Calculated properties

Q: What does r2SCAN+rVV10 give for tetragonal Ag<sub>2</sub>MgAlSe<sub>4</sub> [I-4]?
A: The quadrupole coupling size (Al) is 0.667 MHz, the highest NQR line (Al) is 0.200 MHz, the field gradient Vzz (Se) is -10.0 ×10²¹ V/m² and the field gradient's asymmetry (Se) is 0.22.

Task: estimate the r2SCAN meta-GGA result for rhombohedral CuTi<sub>2</sub>(PO<sub>4</sub>)<sub>3</sub> [R-3c].
Answer: bulk over shear modulus 2.50, longitudinal sound speed 7.76 km/s, transverse sound speed 3.96 km/s, mean sound speed 4.44 km/s, Debye temperature 573 K and minimum lattice thermal conductivity 1.6 W/(m K)

Q: What does r2SCAN+rVV10 give for rhombohedral LaAgPoS [R-3m]?
A: The energy above hull is 56 meV/atom, the cohesive energy is 4.58 eV/atom, the density is 6.99 g/cm³ and the formation energy with spin-orbit coupling is -1.303 eV/atom.

Task: estimate the r2SCAN+rVV10 result for rhombohedral Li<sub>4</sub>PrEr<sub>3</sub>Te<sub>8</sub> [R-3m] (remark: 4f levels left out).
Answer: energy above hull 9 meV/atom, density 6.15 g/cm³ and formation energy with spin-orbit coupling -1.494 eV/atom

Task: estimate the r2SCAN meta-GGA result for ScNi6In6 [Immm].
Answer: nearest neighbours (Ni–Ni) 2.61 Å, nearest neighbours (Ni–In) 2.64 Å and nearest neighbours (Sc–In) 2.87 Å

Q: What does r2SCAN+rVV10 give for rhombohedral Ca<sub>2</sub>RhGa [R3m]?
A: The field gradient Vzz (Rh) is 3.12 ×10²¹ V/m², the field gradient's asymmetry (Rh) is 0.00, the field gradient Vzz (Ga) is 11.4 ×10²¹ V/m², the field gradient's asymmetry (Ga) is 0.00, the quadrupole coupling size (Ga) is 47.3 MHz and the highest NQR line (Ga) is 23.7 MHz.

Q: What does r2SCAN meta-GGA give for orthorhombic TaW<sub>3</sub>Mo<sub>8</sub> [Immm]?
A: The states at Fermi level with spin-orbit coupling is 0.47 per eV per atom.

Q: What does HSE06 hybrid DFT give for C19H13ClN2O2 [P-1]?
A: The computed band gap is 2.07 eV.

Task: estimate the r2SCAN meta-GGA result for hexagonal Zr<sub>6</sub>MnSb<sub>2</sub> [P-62m].
Answer: elastic constant (C11) 193 GPa, elastic constant (C12) 85.2 GPa, elastic constant (C13) 76.7 GPa, elastic constant (C33) 128 GPa and elastic constant (C44) 76.1 GPa

Q: What does r2SCAN meta-GGA give for rhombohedral SrMg<sub>4</sub>AgZn<sub>2</sub> [R-3m]?
A: The mean Bader basin volume (Sr) is 23.9 Å³, the mean Bader basin volume (Mg) is 11.2 Å³, the mean Bader basin volume (Ag) is 36.6 Å³ and the mean Bader basin volume (Zn) is 39.4 Å³.

Task: estimate the r2SCAN+rVV10 shifted to the HSE06 gap result for K2Sc2ZrSe6 [C2/m].
Answer: refractive index at long wavelengths 2.51, electronic permittivity 6.30, refractive index at 589 nm 2.84, birefringence at long wavelengths 0.296, birefringence at 589 nm 0.532 and onset of direct absorption at 1 per μm 2.57 eV

Task: estimate the r2SCAN meta-GGA result for trigonal LaScAg<sub>2</sub>Sn<sub>2</sub> [P3m1].
Answer: interband ε2 (3 eV) 13 and interband ε2 (5 eV) 10